Simulation summary

## Sr₆Al₇O₁₆ (I-43d)
r2SCAN meta-GGA results
Sr phonon band center: 137 cm^-1
Al phonon band center: 476 cm^-1
O phonon band center: 441 cm^-1

## Sr₃FeScO₆ (R-3c)
r2SCAN+U results
Sr phonon band center: 147 cm^-1
Fe phonon band center: 256 cm^-1
Sc phonon band center: 288 cm^-1
O phonon band center: 370 cm^-1

## Ba₂LaSbO₆ (R-3)
r2SCAN meta-GGA results
Ba phonon band center: 91 cm^-1
La phonon band center: 154 cm^-1
Sb phonon band center: 243 cm^-1
O phonon band center: 364 cm^-1

## BaZrTeO6 (P-31c)
r2SCAN meta-GGA results
Ba phonon band center: 89 cm^-1
Zr phonon band center: 222 cm^-1
Te phonon band center: 250 cm^-1
O phonon band center: 439 cm^-1

## Cs₂KFe(CN)₆ (P2₁/c)
r2SCAN meta-GGA results
Cs phonon band center: 46 cm^-1
K phonon band center: 125 cm^-1
Fe phonon band center: 320 cm^-1
C phonon band center: 700 cm^-1
N phonon band center: 492 cm^-1

## cubic KY₃F₁₀
r2SCAN meta-GGA results
K phonon band center: 99 cm^-1
Y phonon band center: 207 cm^-1
F phonon band center: 281 cm^-1

## Ti₄SiN₃ (P6₃/mmc)
r2SCAN meta-GGA results
Ti phonon band center: 268 cm^-1
Si phonon band center: 238 cm^-1
N phonon band center: 539 cm^-1

## Na₂MoBr₆ (R-3)
r2SCAN+U+rVV10 results
Na phonon band center: 147 cm^-1
Mo phonon band center: 176 cm^-1
Br phonon band center: 106 cm^-1